Calculated properties

compound, space group, method, remark, E_f [eV/atom]
Hf5MoSi4, P4/m, r²SCAN, -, -0.8
CdZn5Se4Te2, P31m, WC, doubtful: it includes the strain energy of another functional's geometry, -0.6
NbFeNiGa, I-4m2, HSE, doubtful: it includes the strain energy of another functional's geometry, 0.0
Sn2Si4CGe5, R3, r²SCAN, -, 0.2
ordered Hf0.8Ti0.2Zn, P4/mmm, r²SCAN+SOC, doubtful: it includes the strain energy of another functional's geometry, -0.2
SrAg3Al2, P6/mmm, HSE, -, -0.2
Sr4CrMoO8, Cmmm, GGA-PBEsol, doubtful, -2.6
Pd4Se7S, P3m1, r²SCAN+D3(BJ), -, -0.3
In2Ga2AsSb3, P3m1, r²SCAN+D3(BJ), -, -0.2
MgHg2SeTe2, Cm, GGA-PBEsol, -, -0.4
Hf4PtS10, C2/m, SCAN+rVV10, doubtful: it includes the strain energy of another functional's geometry, -1.5
NbTa4Mo4, Imm2, SevenNet-l3i5 (machine-learned potential), -, -0.1